F6IrK [No. 84] by DFT-r2SCAN -> atomic volume 16.1 Å^3/atom